DFT results

C40 titanium disilicide (P6₂22), (112̄0) facet, 8.6 Å thick
functional: DFT-PBEsol
density of states within about 0.2 eV of the Fermi energy: 0.552 states/eV per atom

CaPb₂SnTe₃S (Pm)
functional: DFT-r2SCAN
mass per unit volume: 6.357 g/cm3
avg. NN distance r_NN: 3.012 Å
unit-cell edge length a: 7.816 Å
lattice parameter b: 4.445 Å
c-axis lattice parameter: 7.841 Å
β (conventional cell): 108.7 °

Na₃Tl₂Br₅ (C2/m), (100) facet, 18.9 Å thick
functional: DFT-r2SCAN
ionization energy: 6.33 eV

TaV₂Pt (Ama2)
functional: SCAN+rVV10
density of states within about 0.4 eV of the Fermi energy: 1.077 states/eV per atom

YAgSe₂ (P3̄m1), (101̄0) facet, 13.9 Å thick
functional: DFT-HSE06
theoretical lowest direct bandgap: 1.827 eV

Ti₆InBi (Amm2), neutral indium antisite on the titanium site (InTi) (site 4 of 4), 32-site supercell, all Δμ = 0 relative to the elemental phases
functional: PET-OMat-S (machine-learned potential)
formation enthalpy: 0.47 eV

SrPdP (P6₃/mmc)
functional: HSE03
density of states within about 0.2 eV of the Fermi energy: 0.329 states/eV per atom

MoSi7C8 (I-4m2), Ga substituting for Si (site 2 of 2), 1 in 14
functional: HISS
density of states within about 0.4 eV of the Fermi energy: 0.003 states/eV per atom
net spin magnetic moment per cell: 3 μ_B
maximum spin magnetic moment on a single atom: 1.207 μ_B

Cs2TiClBr5 (I4mm), (100) surface, 7.5 Å film
functional: DFT-HSE06
ionization energy: 7.16 eV

Sc₄GeAsTe₂ (P2/m), aluminum substituting for arsenic (AlAs), 1-in-4 replacement
functional: DFT-PBEsol
density of states within about 0.4 eV of the Fermi energy: 0.345 states/eV per atom

AgAl3As2Te2 (P-4m2), I substituting for Te, 1 in 8
functional: DFT-r2SCAN
remark: doubtful
ΔE_sub: 1.21 eV

Rb3K2AgSb2 (R-3m), (11-20) surface, 9.1 Å film
functional: DFT-r2SCAN
theoretical lowest direct bandgap: 0.341 eV

strontium tellurate (SrTeO₄) (P2/c), (010) facet, 18.1 Å thick
functional: DFT-PBEsol
CBM depth below vacuum: 3.89 eV

Zr3Se2 (I4/mmm), (100) surface, 5.5 Å film
functional: DFT-r2SCAN
theoretical E_gap: 0.00 eV

silver fluoride (AgF) (P6₃/mmc), (101̄0) facet, 10.6 Å thick
functional: DFT-HSE06
remark: doubtful
CBM depth below vacuum: 5.00 eV

L21 Co₂FeSi, rhenium substituting for silicon (ReSi), 1-in-8 replacement
functional: DFT-PBEsol
ΔE_sub: 2.03 eV

YRhZn (P31m), neutral yttrium antisite on the zinc site (YZn), 27-site supercell, all Δμ = 0 relative to the elemental phases
functional: DFT-HSE06
remark: doubtful: it includes the strain energy of another functional's geometry
formation enthalpy: 0.51 eV

MgYCu4 (F-43m), neutral Y vacancy, 24-atom cell
functional: DFT-HSE06
density of states within about 0.4 eV of the Fermi energy: 0.416 states/eV per atom

TiAlBr2Cl4 (P-1)
functional: r2SCAN-L
remark: doubtful: it includes the strain energy of another functional's geometry
mixing energy relative to TiAlBr₆ and TiAlCl₆ in the R3̄ structure: -0.523 meV atom⁻¹

CN (Pnnm), beryllium substituting for nitrogen (BeN), Be doping level: 6.25%
functional: DFT-PBEsol
remark: doubtful: the moment doesn't fit the electron count, so bands are partly filled on this k-mesh
net spin magnetic moment per cell: 0.874 μ_B
maximum spin magnetic moment on a single atom: 0.147 μ_B

ScSiTe3 (P-31m)
functional: rev-vdW-DF2
theoretical lowest direct bandgap: 0.856 eV

Co₂Pt (C2/m), (100) facet, 3.9 Å thick
functional: HSEsol
net spin moment: 1.64 μ_B/atom

Ca₂PbBr₆, sulfur substituting for bromine (SBr) (next to 1 Ca and 2 Pb) in a sheet, 1-in-18 replacement
functional: PET-OMat-S (machine-learned potential)
ΔE_sub: 1.94 eV

Mg₃SnSe₄ (I4̄2m)
functional: DFT-r2SCAN
unit-cell edge length a: 6.176 Å
c-axis lattice parameter: 12.15 Å
mass per unit volume: 3.637 g/cm3
avg. NN distance r_NN: 2.621 Å
shortest interatomic contact: 2.574 Å